Computed values

RPBE predicts that O diffusion along the coincidence interface between Ru (0001) and the N-terminated (111) face of TiN (matched at 16:13 surface cells, rotated by 13.9°, TiN strained by 0.3% and 0.3%) (remark: the same calculation in r2SCAN missed its lab check; an idealized interface; some host atoms leave their sites in the lowest form) has a segregation energy relative to the most stable site in bulk Ru (negative = favourable) of -2.04 eV.

r²SCAN predicts that H diffusion along the Σ13 (31-40)[0001] symmetric tilt grain boundary in hcp Ru (remark: this method missed its lab check) has a segregation energy relative to the most stable site in bulk Ru (negative = favourable) of -0.22 eV.